Simulation summary

crystal & system & functional & remark & closest Co(ads)–Al(surf) contact [Å] & minimum Co(ads)-Co(surf) bond distance [Å] & closest C(ads)–Co(surf) contact [Å] & max. Co-C bond length (adsorbate) [Å] & max. C-O bond length (adsorbate) [Å] \\
\hline
Co(CO)2 on Al/Co-terminated CoAl(110) in the presence of preadsorbed Al(CH3) (6.6 × 10¹⁴ cm⁻²) & 0.91 nm² cell & rev-vdW-DF2 & the layer rearranges into a higher form than its reference, and a lower one may exist; an adsorbed state may be short-lived & 2.33 & 2.45 & 1.84 & 1.92 & 1.20 \\